SrB2S4 (No. 9), Cl dopant on a S site (ClS) (site 2 of 4), 1 in 24
functional: PBEsol
calculated largest eigenvalue gap in the neighborhood of the Fermi level: 1.873 eV
calculated energy gap between occupied and unoccupied states: 0.253 eV

Ir2SrO6 (No. 162), Pt dopant on an Ir site (PtIr), 1 in 6
functional: PBEsol
remark: doubtful: two programs disagree under PBEsol
net spin magnetization integrated over the cell: 4.301 Bohr magnetons

B11 TiAg (P4/nmm), V substituting for Ti, 1 in 16
functional: AM05
density of states within about 0.4 eV of the Fermi energy: 0.656 states/eV per atom

Zr2Hf3S8Te2 (No. 164)
functional: r2SCAN+D3(BJ)
unit-cell parameter a: 3.698 angstrom
cell parameter along the c axis: 30.48 angstrom

magnesium cyanamide (MgCN2) (No. 166), (10-10) face, 4.7 Å film
functional: HSE06
IP: 4.41 eV

Fe3Pt4Ni2 (C2/m), (001) surface, 7.6 Å film
functional: HSE12s
work function φ: 4.04 eV

AuCu7Sn8 (P-3m1), neutral Cu vacancy (site 4 of 4), 48-atom cell, from the pure elements
functional: r2SCAN+rVV10
ΔEf: 0.58 eV

FeTa2K3O9 (No. 164), neutral K vacancy (VK) (site 1 of 2), 30-atom cell
functional: PBEsol
density of states within about 0.4 eV of the Fermi energy: 0.284 states/eV per atom
spin polarization near the Fermi level: -45.68 %
net spin magnetization integrated over the cell: 6.998 Bohr magnetons
maximum spin magnetic moment on a single atom: 2.078 Bohr magnetons